Task: estimate the LDA result for an I-on-S substitution (site 6 of 7) in monoclinic Ta3WS7Se (Cm) (1 out of 21).
Answer: density of states within about 0.4 eV of the Fermi level 0.497 states/eV per atom

Task: estimate the PBEsol result for the trigonal Hg2Zn2S3Te (11-20) surface (P3m1) (slab thickness = 6.1 Å).
Answer: surface energy 0.2 J/m2

Q: What does PET-OMat-S (machine-learned potential) give for a Co-on-B substitution in tetragonal Mg3BN3 (P4/mmm) (1 out of 8)?
A: The substitution energy is 2.8 eV.

Q: What does r2SCAN give for an O-on-N substitution in tetragonal Ca4Sn2N (I4_1/amd) (1 out of 4)?
A: The lattice constant a is 4.848 Å, the lattice constant c is 29.15 Å, the mean distance from the doped site to its 6 nearest neighbours is 2.438 Å and the change in volume per atom is -0.381 %.

Task: estimate the r2SCAN+SOC result for the rhombohedral Ba2ZnAl (11-20) surface (R3m) (slab thickness = 6.7 Å).
Answer: work function 2.6 eV

Q: What does PET-MAD-S 1.6 (machine-learned potential) give for rhombohedral Ca4Zn3Sn (R-3m) (remark: without LO-TO splitting)?
A: The top optical phonon is 186 cm-1.

Q: What does PET-OMat-S (machine-learned potential) give for rhombohedral NaRhSe2 (R-3m)?
A: The shear modulus (Hill average) is 25.67 GPa, the Young's modulus (Hill average) is 66.34 GPa, the elastic constant C11 is 118.1 GPa, the elastic constant C12 is 36.06 GPa, the elastic constant C13 is 34.58 GPa and the elastic constant C33 is 59.18 GPa.

Task: estimate the HSE06 result for a neutral Se vacancy (site 2 of 3) in Pb7Se6Te (P-1) (28-atom cell).
Answer: theoretical widest gap near the Fermi level 0.600 eV and theoretical gap between filled and empty levels 0.600 eV